Simulation summary

orthorhombic Al1 Co2 Rh1(110) surface [Pmmm], 4.2 Å thick film
functional: PBEsol
vacuum work function: 4.91 eV

CrSBr, sheet
functional: HSE03
E_vac − E_CBM: 5.30 eV

hexagonal Co1 P2 V1 [P63/mmc]
functional: PBE
cell volume per atom: 12.7 Å³/atom

monoclinic C4 Nb2 Ta1 Ti1 [P2/m], hafnium incorporated on the niobium sublattice (site 1 of 2), 25% Hf-doped
functional: r2SCAN
average DOS within approximately ±0.4 eV of the Fermi level: 0.303 states/eV per atom

monoclinic O4 Si1 Sn1(010) surface [P21/c], 6.8 Å thick film
functional: PBEsol+D3
calculated smallest direct gap: 1.890 eV

monoclinic As3 Ga4 In2 P3 [Cm]
functional: PBEsol
formation energy per atom: -0.28 eV per atom

orthorhombic Ge1 O4 Si1(010) surface [Cmmm], 6.1 Å thick film
functional: PBE0@PBE
calculated smallest direct gap: 5.148 eV

W3MoSe5Te3 [P3m1], neutral Te vacancy (site 1 of 3), 36-atom cell, from the pure elements
functional: rev-vdW-DF2
defect formation enthalpy ΔH_f: 1.92 eV